First-principles data

We ran r²SCAN on the recoil ejection of O from the surface of clean Ge(100)-p(2×2) buckled-dimer surface after addition of 1.6 O atoms per nm² (O atom 0.10 Å below the topmost atom, with 2 O-Ge bonds to the surface, recoil along the outward surface normal, 1.28 nm² cell, 0 K) (remark: on a coarse k-mesh that may miss the band edges) and found that its calculated pre-recoil slab bandgap is 0.72 eV.